We ran DFT (r2SCAN) on the (1 1 0) facet of TaNb₄CN₄ (I4mm) (8.8 Å film) and found that its γ_surf is 1.4 J/m^2.
When the (100) surface of Pb4SnSe5 (C2/m) (12.4 Å film) is calculated with DFT (r2SCAN), the γ_surf is 0.4 J/m^2.
When the (100) surface of RuWO5 (Pmma) (3.8 Å film) is calculated with rev-vdW-DF2 (remark: doubtful: it includes the strain energy of another functional's geometry), the γ_surf is 0.8 J/m^2.
When the (1 1 0) facet of FeIr₂Ni₈ (C2/m) (3.4 Å film) is calculated with MACE-MPA-0 (machine-learned potential), the γ_surf is 2.4 J/m^2.
When the (112̄0) facet of SrCrF₆ (R3̄m) (7.1 Å film) is calculated with MS0 (remark: doubtful: it includes the strain energy of another functional's geometry), the γ_surf is 0.0 J/m^2.
We ran DFT-PBEsol on the (1 0 0) facet of CdZn₄SeTe₄ (Imm2) (8.6 Å film) and found that its γ_surf is 0.3 J/m^2.
We ran DFT (r2SCAN) on the (1 0 1) facet of YNi₂Cu₄ (I4/mmm) (11.3 Å film) and found that its γ_surf is 1.9 J/m^2.
We ran DFT (r2SCAN) on the (1 0 0) facet of FrLiPo (P4/nmm) (7.7 Å film) and found that its γ_surf is 0.2 J/m^2.
We ran PET-MAD-S 1.6+D3(BJ) (machine-learned potential) on the (1 1 0) facet of ThIrBi (F4̄3m) (7.2 Å film) and found that its γ_surf is 1.3 J/m^2.
When the (1 0 0) facet of V₇Sn (I4/mmm) (4.3 Å film) is calculated with hybrid DFT (HSE06) (remark: doubtful: it includes the strain energy of another functional's geometry), the γ_surf is 2.2 J/m^2.
When the (0 0 1) facet of Hf₂Sb (I4/mmm) (4.7 Å film) is calculated with DFT (LDA) (remark: doubtful: it includes the strain energy of another functional's geometry), the γ_surf is 2.4 J/m^2.
We ran PET-MAD-S 1.6 (machine-learned potential) on the (1 0 0) facet of Ta₄In (C2/m) (6.8 Å film) (remark: doubtful: the cells may differ in a second way, such as a distortion that only some of them made, so their differences needn't come from the stated change) and found that its γ_surf is 3.6 J/m^2.